compound  symmetry  case  functional  remark  energy of substitution [eV]
A15 Mo3Ge  #223  Pt(Mo) defect, 1 of 24 replaced  r2SCAN+SOC  -  1.30
Ca4AlSn3  C2/c  Zr substituting for Ca, 1 in 16  DFT (r2SCAN)  -  1.51
Pt5Se9Te  #1  Bi(Pt) defect (site 5 of 5), 1 of 10 replaced  hybrid DFT (HSE06)  doubtful: it includes the strain energy of another functional's geometry  1.76
D022 VPt3  I4/mmm  Fe substituting for V, 1 in 9  DFT (r2SCAN)  -  1.27
SrZrPdTe3  #11  Fe(Pd) defect, 1 of 4 replaced  hybrid DFT (HSE06)  doubtful: it includes the strain energy of another functional's geometry  1.03
La5SiTe4  #87  Ba(La) defect (next to 2 Si and 4 Te), 1 of 20 replaced  PET-MAD-S 1.6 (machine-learned potential)  -  0.19
Cr23C6  #225  Mn(Cr) defect (3-fold site), 1 of 23 replaced  r2SCAN+rVV10  -  0.07
CdSe (cadmium selenide)  #225  Lu(Cd) defect, 1 of 16 replaced  DFT (r2SCAN)  -  -3.52
Sc4Pt3Ga  #166  In(Ga) defect, 1 of 4 replaced  BEEF-vdW  doubtful: it includes the strain energy of another functional's geometry  0.57
Sc2Hf3N4  #164  W(Hf) defect (3-fold site), 1 of 12 replaced  DFT (r2SCAN)  -  1.40
Mg2AuGa2  C2/m  Hg substituting for Au, 1 in 6  r2SCAN+SOC  doubtful: it includes the strain energy of another functional's geometry  0.98
Hf4TaSe10  #2  La(Hf) defect (site 1 of 2), 1 of 8 replaced  SCAN+rVV10  doubtful: it includes the strain energy of another functional's geometry  -0.34
SrSn2Se3  #164  Cl(Se) defect (next to 6 Sn), 1 of 12 replaced  optPBE-vdW  -  -0.03
Sc2C (discandium carbide)  #164  W(Sc) defect, 1 of 18 replaced  MS1  doubtful: it includes the strain energy of another functional's geometry  1.32
Sr2Pd4PSb3  #115  Sn(Sb) defect (4-fold site), 1 of 12 replaced  OFR2  doubtful: it includes the strain energy of another functional's geometry  0.20
In7GaP6Sb2  #8  Al(In) defect (site 4 of 5), 1 of 14 replaced  r2SCAN+D3(BJ)  -  -0.47